{"formula": "gas-phase reaction Zn(mmp)2 → Zn(mmp) + mmp", "case": "mmp: 1-methoxy-2-methyl-2-propoxo", "xc": "PBE0-D3(BJ)", "shortest Zn-O distance to the leaving group in the reactant geometry [Å]": 1.820, "maximum Zn-O distance to the leaving ligand in the reactant [Å]": 2.237, "overall Wiberg-Mayer bond order between the leaving ligand and the rest of the complex": 0.47, "q_Bader(LG), reactant (LG = leaving group) [e]": -0.65, "electronic dissociation energy with fragments kept at their geometries in the reactant [kJ mol⁻¹]": 407}